crystal  symmetry  case  theory  remark  total (electronic + ionic) dielectric constant  measured
LuSb2O4Cl  P4/mmm  +2.4% biaxial strain in the (100) plane, other dimensions held  PBEsol  doubtful: two programs disagree under PBEsol  55.4  -
BaAgSi$_2$P$_3$  P2$_1$/m, No. 11  on the lattice of BaCuSi2P3  r²SCAN  -  14.9  -
CdHfO3  R-3  -  PBEsol  -  16.4  -
ScAl5N6  P3m1  -  PBEsol  -  9.8  -
RbCuS  I4/mmm, No. 139  started as I4/mmm  r2SCAN+D4  -  5.8  -
Zn5S4Se  R3m  -  PBEsol  -  9.3  -
CsCuS  Cmcm, No. 63  -1.2% uniaxial strain along [010]  r²SCAN  -  7.2  -
PdTeO4  C2/c  -  PBEsol  doubtful  11.8  -
MoSnO4  P213  +1.5% biaxial strain in the (001) plane  PBEsol  -  19.9  -
Ca$_3$PbF$_8$  Pm$\bar{3}$m, No. 221  +1.6% biaxial strain in the (001) plane  r²SCAN  -  11.0  -
Zn$_4$Se$_3$Te  Cm, No. 8  -  PBEsol  doubtful  10.5  -
LiBSe$_2$  I$\bar{4}$2d, No. 122  -  PBEsol  -  8.5  -
Mg$_2$AlGa$_3$O$_8$  Cm, No. 8  -  PBEsol  -  23.7  -
α-germanium(IV) nitride  -  -2.4% uniaxial strain along [11-20]  r²SCAN  -  9.2  Ge3N4 (phase not stated): static permittivity = 6.5 (film)
Sr3Ti2SnO9  P-3m1  -1.2% uniaxial strain along [11-20]  PBEsol  -  118.7  -
Be2Zn2Te3Se  Pm  -  r²SCAN  -  9.3  -